Simulation summary

r2SCAN+rVV10 predicts that trigonal Mg2H2O in P-3m1, no. 164 (orbitals: H Mg O) has a share of Mg s at the bottom of a free layer's empty states of 73 %, a share of O s at the bottom of a free layer's empty states of 2 % and a share of O p at the bottom of a free layer's empty states of 0.0 %.